## Hf2Si, (100) film, about 10 Å thick, with Nb for the outermost Hf
HSE06 results
remark: doubtful: this k-mesh is coarse for a metal
workfunction: 3.68 eV

## V-Mn-Ru-Co compound VMnRuCo (space group F-43m), W_{Mn} center, substitution level 1/8
PET-OMat-S (machine-learned potential) results
ΔE_sub: 0.45 eV

## Pd-Au-In compound PdAuIn2 (space group P-3m1)
r²SCAN results
lattice constant a: 4.229 angstrom
unit cell dimension c: 5.487 angstrom
calculated density: 10.41 g cm⁻³
mean distance to the closest neighbouring atom: 2.751 angstrom
smallest interatomic separation: 2.744 angstrom

## ordered Hf0.5Ti0.5O2 (space group P-42_1m), Cl_{O} center (next to 2 Hf and 1 Ti), substitution level 1/16
AM05 results
theoretical largest gap near E_F: 2.442 eV
theoretical gap between the highest occupied and lowest unoccupied levels: 0.000 eV
expt.: Hf0.5Ti0.5O2 (orthorhombic, Pbcn): optical gap 3.42 eV (film, annealed, indirect allowed transition, XPS Hf:Ti 0.38:0.62, optical absorption)

## Mg6ZnGa (space group I4/mmm), Li substituting for Ga, 1 in 5
r²SCAN-L results
remark: doubtful: it includes the strain energy of another functional's geometry
ΔE_sub: -0.08 eV

## calcium copper antimonide (CaCuSb) (space group P6_3/mmc), Te_{Sb} center, substitution level 1/8
r²SCAN results
electronic DOS in a window of about ±0.4 eV centered on the Fermi energy: 0.324 states/eV per atom

## strontium silver sulfide (SrAg2S2) (space group P-3m1)
PET-MAD-S 1.6 (machine-learned potential) results
B_0: 56 GPa

## SrCa7 (space group Fm-3m), La substituting for Sr, 1 in 4
WC results
electronic DOS in a window of about ±0.4 eV centered on the Fermi energy: 1.301 states/eV per atom

## U-Ni-Sn compound U2Ni2Sn (space group P4/mbm), (100)-oriented surface, 6.7 Å thick film
PBEsol+SOC results
electronic DOS in a window of about ±0.2 eV centered on the Fermi energy: 2.250 states/eV per atom
largest atomic spin magnetic moment: 1.032 Bohr magnetons
maximum absolute m_orb over all atomic sites: 1.101 Bohr magnetons

## VGeSb (100) (space group P4/nmm), 5.4 Å thick film
HSEsol results
remark: doubtful: it includes the strain energy of another functional's geometry
specific surface energy: 1.38 J/m2

## NiLa2GeO6 (space group C2/m), Li_{i}^{0} center, 30-atom supercell
PBEsol results
remark: not the ground state
net magnetic moment of the simulation cell (spin only): 5 Bohr magnetons
largest atomic spin magnetic moment: 1.372 Bohr magnetons

## B2NAs (space group C2), 2D form, 1 monolayer
HSE06@PBE results
ionisation energy: 5.69 eV